| Crystal | Symmetry | System | Method | Remark | Result |
|---|---|---|---|---|---|
| gas-phase reaction e + Ir(O₂CH)₂ → Ir(O₂CH) + O₂CH⁺ + 2e with rearrangement of the cation | - | - | PBE0-D3(BJ)//ωB97X-D3(BJ) | not checked against measurements; a ground state's spin is unsure | thermochemical onset at 0 K 12.58 eV |
| isolated neutral B–Sb atom pair | - | lowest of the calculated electronic states | scalar-relativistic r2SCAN | - | energy of the highest occupied orbital at an internuclear distance of 0.9 Å -7.98 eV; energy of the highest occupied orbital at an internuclear distance of 1 Å -7.85 eV; energy of the highest occupied orbital at an internuclear distance of 1.1 Å -7.75 eV; energy of the highest occupied orbital at an internuclear distance of 1.2 Å -7.48 eV; energy of the highest occupied orbital at an internuclear distance of 1.3 Å -7.17 eV; energy of the highest occupied orbital at an internuclear distance of 1.4 Å -6.87 eV |
| gas-phase ion-pair formation e⁻ + Ni(EtCp)H → NiH⁺ + EtCp⁻ + e⁻ | - | - | PBE0-D3(BJ)//ωB97X-D3(BJ) | not checked against measurements | thermochemical onset at 0 K 9.65 eV |
| gaseous Ge(OH)(hfac) | - | name: (hexafluoroacetylacetonato)(hydroxo)germanium | binary-encounter-Bethe (BEB) theory on Hartree-Fock orbitals with an ωB97M-V threshold | not checked against measurements | total ionization cross section at an incident electron energy of 70 eV 18.0 Å²; total ionization cross section at an incident electron energy of 100 eV 19.1 Å²; total ionization cross section at an incident electron energy of 200 eV 17.1 Å²; total ionization cross section at an incident electron energy of 500 eV 11.1 Å²; total ionization cross section at an incident electron energy of 1000 eV 7.03 Å² |
| electron-induced loss of a singly charged chlorine cation from gas-phase GaClBr₂ leaving neutral GaBr₂ and 2 free electrons | - | - | ωB97M-V//ωB97X-D3(BJ) | not checked against measurements | thermochemical onset at 0 K 17.02 eV |
| Cl-passivated Si(001)-(2×1) | - | reaction SiH2(g) + Cl* → SiH2Cl* (insertion in a surface bond) at a surface Ge atom next to Ge, A = 2.36 nm² per surface cell | HSE06-D3(BJ)//r2SCAN+rVV10 | not checked against measurements; a structure isn't fully relaxed | adsorption energy before reaction (negative if bound) -1.90 eV; overall reaction energy, from the separated reactants to the product -3.33 eV |
| amorphous silicon oxycarbide with 9% C and no H (modelled as Si42C10O64) | - | one HF molecule, at one cell's bottleneck, in a ring of 10 Si, 1 C and 9 O atoms, centred 2.41 Å from the nearest atom of the undisturbed glass, closest contact H to O 1.63 Å | r2SCAN+rVV10 | not checked against measurements; the glass is a bond-switching model; for the intact gas, which may also react with the glass; one of the path's saddles is unconfirmed, so the barrier may be too low | gas permeation barrier, taken as the maximum insertion energy along the easiest path through the glass with respect to the free gas -0.21 eV; activation energy for diffusion, from the most stable site to the top of the easiest path through the glass 0.38 eV; permeation-barrier zero-point correction ΔE_ZPE 0.08 eV |
| m-hafnium oxide | - | V(O)-Mg(Hf), charge -2, on the O site with 4 Hf at 2.14 to 2.25 Å, atom: Hf with 6 O at 2.07 to 2.22 Å, 2.1 Å from the defect | PBEsol ΔSCF on r2SCAN geometries | such values missed their lab check, which had only other elements; the frozen core may make Hf's shifts 10 to 20% too large | E_B(Hf 4f) − E_B(Hf 4f, perfect crystal) -1.06 eV |
| N at the Σ5 [001] symmetric tilt grain boundary with (310) boundary plane in fcc Ir | - | interstitial site, solute coverage 1.07 atoms/nm² | PBEsol + Landauer transport | the same calculation in r2SCAN missed its lab check on pure metals' clean boundaries; may not be converged | solute-induced increase in specific grain boundary resistance -0.008 fΩ m²; RA product 0.776 fΩ m²; mean electron reflectance 61.5 %; area-normalised Landauer conductance, G/A 0.7924 ×10¹⁵ S/m² |
| oxygen vacancy (V_O) in amorphous indium gallium oxide with In:Ga = 3:1 | - | S4 (180-atom structural model) | HISS + transition-state theory with r2SCAN prefactors | a learned potential made the glass; not checked against measurements; the highest saddle's energy is only estimated; corrected for the glass's own relaxation; a lower path may be missing | Arrhenius activation energy of the defect diffusivity (q = +2, 100–400 °C) 1.32 eV; base-10 logarithm of the diffusivity prefactor D_0 in cm²/s in the +2 charge state, 100–400 °C -1.3 |
| reaction RuCl2(CO)3(g) + O3(g) → Ru(s) + 3 CO2(g) + Cl2(g) | - | - | RPBE//rev-vdW-DF2 | this method missed its lab check, putting depositions too far uphill | ΔE_el for the reaction -6.79 eV; thermodynamic driving force as ΔG of reaction at 200 °C, each gas at 1 bar -7.71 eV; thermodynamic driving force as ΔG of reaction at 300 °C, each gas at 1 bar -7.91 eV; thermodynamic driving force as ΔG of reaction at 400 °C, each gas at 1 bar -8.11 eV |
| surface reaction RuCl₂_ads + H_ads → RuCl_ads + HCl_ads on Ru/Si-terminated CsCl-structure RuSi(110) | - | - | RPBE//rev-vdW-DF2 | this method puts whole depositions too far uphill | reaction energy for separately adsorbed reactants and products 0.97 eV |
| cubic scandium trialuminide | Pm3̄m, #221 | randomly located aluminum vacancy defects (V_Al), defect-to-lattice-site ratio 2.9:100, corresponding to 4% of the aluminum positions | PBEsol | - | minimum Sc–Sc nearest-neighbor distance 3.92 Å; minimum interatomic distance r_min for Sc-Al pairs 2.81 Å; minimum Al–Al nearest-neighbor distance 2.80 Å |
| the gas-phase silylation Ir(EtCp)(cod) + SiH4 → Ir(SiH3)(cod) + EtCpH | - | EtCpH: 1-ethylcyclopentadiene, cod: 1,5-cyclooctadiene | ωB97M-V//ωB97X-D3(BJ) | not checked against measurements | enthalpy change of the reaction at 298 K 212.9 kJ mol⁻¹; Gibbs free energy of reaction at 100 °C and 1 bar 187.2 kJ mol⁻¹; Gibbs free energy of reaction at 200 °C and 1 bar 180.0 kJ mol⁻¹; Gibbs free energy of reaction at 300 °C and 1 bar 172.7 kJ mol⁻¹; Gibbs free energy of reaction at 400 °C and 1 bar 165.4 kJ mol⁻¹ |
| HfO₂:Ti (6.25 cat%) in the monoclinic P21/c phase | - | in-plane cell vectors of the polar phase's (001) plane scaled by -1% biaxial strain, own orientation of lowest energy, one special quasi-random Hf₃₀Ti₂O₆₄ cell | r²SCAN | not checked against measurements | energy difference from the polar Pca2_1 film, E − E_film(Pca2_1) -55.7 meV per formula unit |
| an isolated pair of neutral Rb and Rh atoms | - | lowest electronic state found, head-on collision, by centre-of-mass energy | scalar-relativistic Hartree-Fock | not checked against measurements | distance of closest approach at 3 eV 2.089 Å; distance of closest approach at 10 eV 1.696 Å; distance of closest approach at 30 eV 1.421 Å; distance of closest approach at 100 eV 1.142 Å; distance of closest approach at 300 eV 0.909 Å; distance of closest approach at 1000 eV 0.661 Å |
| silanol-terminated SiO₂(101) in the α-cristobalite structure, α_OH = 4.9 OH/nm² (single silanols only) | - | reaction O-MoOCl3* + H2S → O-MoOCl2(SH)* + HCl (co-reactant's ligand exchange; following O-H* + MoOCl4 → O-MoOCl3* + HCl; the grafted Mo is bonded to one O of the surface), A = 1.63 nm² per surface cell | r2SCAN+rVV10 | - | TS distance between the H and Cl atoms that become bonded 1.59 Å; TS distance between the Mo and S atoms that become bonded 2.55 Å; TS bond length of the S–H bond that is cleaved 1.61 Å; TS bond length of the Mo–Cl bond that is cleaved 3.13 Å; lower bound on the size of the imaginary frequency along the reaction coordinate at the TS 158 cm⁻¹ |
| gaseous WCl4(NH2) | - | name: amidotetrachlorotungsten | ωB97X-D3(BJ) | - | highest Cl Hirshfeld spin population 0.08; Hirshfeld spin population of the amido group 0.03 |
| wurtzite AlN containing 8.33 at.% yttrium relative to total cations | - | zero pressure, single Al₄₄Y₄N₄₈ SQS realization, lowest switching path found with all atoms free to move independently, 48 f.u. | HSE06 on r2SCAN+rVV10 geometries | - | computed VBM–CBM gap (at the transition state) 4.60 eV |
| tetragonal ScZn₁₂ | I4/mmm, #139 | crystal structure from r2SCAN | r²SCAN | - | ρλ along the a axis at constant λ 19.8 ×10⁻¹⁶ Ω m²; c-axis ρ₀λ figure of merit in the constant-mean-free-path approximation 10.9 ×10⁻¹⁶ Ω m²; product of bulk resistivity and electron mean free path ρ_0λ (constant λ, conductivity averaged over directions) 15.5 ×10⁻¹⁶ Ω m² |
| monoclinic IGZO | P2/m, #10 | point defect Sb(Ga), cation-ordered structure, total magnetic moment 1 μB for q = +1 and 0 μB for q = 0 | HISS | one charge is never the lowest (negative U) | generalized coordinate change ΔQ, charge states +1/0 4.09 amu^½ Å; max. atomic displacement, +1/0 0.52 Å |
| 4H-silicon carbide | P6₃mc, #186 | O(C)-Ge(Si), 4H polytype, charge 0, on the Si site with 4 C at 1.89 to 1.90 Å and the C site with 4 Si at 1.89 Å, atom: O with 2 Si at 1.68 Å, part of the defect | HSE06 ΔSCF on r2SCAN geometries | such values missed their lab check | O 1s BE shift referenced to the oxygen-on-carbon defect with charge +2 -2.78 eV |
| the gas-phase oxidative addition RhCl(CO)2 + SiH2Cl2 → Rh(SiH2Cl)Cl2(CO)2 | - | - | ωB97M-V//ωB97X-D3(BJ) | this method missed its lab check on activation energies | enthalpy of the singlet transition state relative to the separated reactants at 298 K -32.2 kJ mol⁻¹ |
| Nb in place of Ti at the head-to-tail 90° domain wall on (101) in tetragonal PbTiO3 | - | charge +1, defect at (0.5, 0.5, 0.5) of the non-polar parent's cell, one defect per 89 Å² of wall | PBEsol on r2SCAN+rVV10 geometries | not checked against measurements; the periodic cell distorts the wall's potential step; uncorrected for its images' field, which can attract the wall; a lower bound | largest overall uphill energy for the domain wall to get past the defect, easier of the two directions 0.110 eV; overall activation energy for the domain wall to cross the defect, harder direction 0.156 eV |
| clean alpha-Al₂O₃ (0001) | - | ordered monolayer of the thiol C12H10S (R-SH → RS* + H*, R = biphenyl-4-yl, H* on a surface anion), grafting density 2.56 molecules/nm², 1 per simulation cell | optB88-vdW on rev-vdW-DF2 geometries | not checked against measurements | grafting energy per molecule from the vapour onto the ungrafted surface (favourable when negative) -2.21 eV |
| aqueous oxidation of the Ge-Si bond of GeH-Si at a corner of a ten-atom cage cut from silicon and capped with H, as on a (111) face, with Si elsewhere (a cluster model of SiGe) by HO2⁻ | - | reactants plus 3 explicit H2O, etchant conc. 1 M, multistep oxidative route | ωB97M-V/C-PCM//B3LYP-D4 | this method missed its lab check | ΔG(separated reactants → reactant complex) at 25 °C 25.4 kJ mol⁻¹; ΔG of TS1 for Si-O bond formation at 25 °C with respect to the separate reactants 49.8 kJ mol⁻¹; relative Gibbs energy of the intermediate (bond unbroken, 25 °C, separated reactants = 0) -3.9 kJ mol⁻¹; Gibbs energy of the second transition state relative to the separated reactants (Ge-O forms, Ge-Si breaks and O-O breaks, 25 °C) 37.2 kJ/mol; relative Gibbs energy of the post-reaction complex (25 °C, separated reactants as zero) -385.2 kJ mol⁻¹ |
| the reaction Al(EtCp)(CH3)* → Al(EtCp)* + CH3* on Al/Co-terminated CoAl(110) | - | - | rev-vdW-DF2 | this method puts whole depositions too far uphill | reaction energy for separately adsorbed reactants and products 0.17 eV |
| isolated neutral Cl–Ge atom pair | - | for the lowest state found, signed by the polarity of the germanium end | scalar-relativistic r2SCAN | - | μ at 1.8 Å separation -0.72 D; μ at 2 Å separation 0.48 D |
| monolayer H-terminated Si(111) (one H per top Si atom) after uptake of a further 5.2 H atoms per nm² | - | removal of one surface atom as SiH3(g), surface area of 1.15 nm² per cell | rev-vdW-DF2//r2SCAN+rVV10 | not checked against measurements; a rebuilt layer, which a real surface needn't reach; an upper bound | ΔE_removal at the most favorable site found, with any ligands drawn from the surface 3.08 eV |
| beta-gallium oxide | C2/m, #12 | point defect N(O), threefold-coordinated O site with two tetrahedral Ga neighbors, +1 charge state, N displaced off-site, free-carrier scattering neglected, defect concentration 1×10²⁰ cm⁻³ | PBEsol (partly with r2SCAN force constants) + T-matrix and Boltzmann transport | the same calculation in r2SCAN missed its lab check on dopants that give free carriers; the defect's scattering is probably a little low; the longest shear waves are probably too slow | average phonon-defect relaxation rate 1/τ at 1 THz, force-constant change only 0.21 ns⁻¹ |
| the gas-phase reaction Pt(PF3)4 → Pt(PF3)3 + PF3 | - | - | a collision-limit estimate on ωB97M(2)//PBE0-D3(BJ) with Lindemann falloff | not checked against measurements | log10 of the upper-bound rate coefficient in s⁻¹ (300 °C, 100 Pa N₂ buffer gas) 6.6 |
| gaseous GaCl2(NMe3) | - | name: dichloro(trimethylamine)gallium | ωB97M-V//ωB97X-D3(BJ) | - | Ga 4s AO contribution to the ionized MO (vertical ionization) 35 %; Cl 3p AO contribution to the ionized MO (vertical ionization) 25 %; Ga 4p AO contribution to the ionized MO (vertical ionization) 24 %; N 2p AO contribution to the ionized MO (vertical ionization) 5 %; fraction of the vertically ionized orbital outside the occupied free-atom shells 7 %; root-mean-square (RMS) radius of the orbital from which the electron is removed in vertical ionization 1.9 Å |